Calculated properties

Task: estimate the PBEsol result for the (110) face of monoclinic SrY₄Se₅ (No. 12) (7.7 Å film).
Answer: density of states within about 0.2 eV of the Fermi level 0.646 states/eV per atom

Q: What does r2SCAN give for hexagonal Sc₆RuP₂ (No. 189)?
A: The density of states within about 0.2 eV of the Fermi level is 1.119 states/eV per atom.

Q: What does PBEsol give for monoclinic MgPt₂Si₂ (No. 12)?
A: The density of states within about 0.2 eV of the Fermi level is 0.275 states/eV per atom.

Task: estimate the r2SCAN result for rhombohedral Hf₂Ta₂C₃ (No. 160).
Answer: density of states within about 0.2 eV of the Fermi level 0.312 states/eV per atom

Task: estimate the r2SCAN result for the (110) surface of Ag4CuAl3 (P2/m) (9.8 Å film).
Answer: density of states within about 0.2 eV of the Fermi level 0.279 states/eV per atom

Task: estimate the r2SCAN result for a film with its surfaces parallel to the (010) planes of VHf₃NbC₅ (about 9 Å thick (on the ordered crystal's own axes)).
Answer: density of states within about 0.2 eV of the Fermi level 0.201 states/eV per atom

Task: estimate the PBEsol result for the (11-20) face of hexagonal MnNiSn (No. 194) (6.5 Å film).
Answer: density of states within about 0.2 eV of the Fermi level 0.873 states/eV per atom, spin polarisation near the Fermi level -28.57 % and largest spin moment on one atom 3.518 μB

Task: estimate the r2SCAN+rVV10 result for tetragonal CaMg₂Cu₄ (No. 139).
Answer: density of states within about 0.2 eV of the Fermi level 0.325 states/eV per atom